CuAl [C2/m], interstitial Cl, having pushed one Cu off its site, cell with β = 125° | PBEsol (remark: not checked against measurements; a lower pair with a displaced host atom isn't counted) | defect formation energy relative to the lowest-energy Cl site at the Cu-rich limit where a native defect becomes spontaneous 0.44 eV | defect formation energy relative to the lowest-energy Cl site at the Al-rich limit where a native defect becomes spontaneous 0.73 eV | formation energy relative to the most stable Cl site, at the midpoint of the chemical potential range 0.50 eV